- HfCl4 on chlorinated monoclinic HfO2(-111) with 2.3 terminal and 6.9 bridging Cl per nm², coverage 0.76 per nm², intact: r²SCAN+rVV10 shortest bond from adsorbate Hf to surface Cl 2.82 Å, largest change in Hf-Cl bond length on adsorption 0.041 Å